Simulation summary

Al5As2Sb3 in R3m; PET-OMAD-S (machine-learned potential) (remark: without LO-TO splitting); highest zone-center phonon frequency 350 cm-1
Al2AsSb in Pmc21, (010) surface, 7.2 Å thick; r²SCAN+D3(BJ); electron affinity 3.93 eV
Zr2MoGe2 in P4/mbm, (101) surface, 9.9 Å thick; HSE06; theoretical band gap 0.00 eV
CaNb2Ru3 in P4/mmm, Ir on the Ru site (14-fold site), 1-in-12 replacement; MS-B86bl (remark: doubtful: it includes the strain energy of another functional's geometry); substitution energy 0.05 eV
Mg3Au in P63cm; PET-OMat-S (machine-learned potential); formation energy -0.41 eV/atom
PdZn5 in Amm2, (010) surface, 4.2 Å thick; r2SCAN; mean distance to the nearest neighbour 2.564 Å; distance between the film's outermost nuclei 2.816 Å; shortest distance between two atoms 2.538 Å
LuAlF6 in Fm-3m; mTASK (remark: doubtful); hole mass (harmonic mean over directions) 6.610 m_e
Zn2Sn2P3Sb in C2, Se on the Sb site, 1-in-4 replacement; r2SCAN; substitution energy -0.21 eV
SrInP in P3m1, neutral Sr vacancy, 27-atom cell; DD-r²SCANH; largest spin moment on one atom 0.175 μB
Fe5Pt2PdNi2 in Pmmm, (110) surface, 8.5 Å thick; HSE06 (remark: doubtful: the cells may be in different spin or electronic states, so their differences needn't come from the stated change); density of states within about 0.2 eV of the Fermi level 0.251 states/eV per atom; spin polarisation near the Fermi level -26.27 %; largest spin moment on one atom 3.560 μB
Ag4Cu3 in I4/mmm, (101) surface, 8.4 Å thick; EAM (force field); surface energy 1.31 J/m2
Ge2Bi2Te5 in R3m, Sb on the Bi site (site 2 of 2), 1-in-8 replacement; HSE06; theoretical widest gap near the Fermi level 0.429 eV; theoretical gap between filled and empty levels 0.429 eV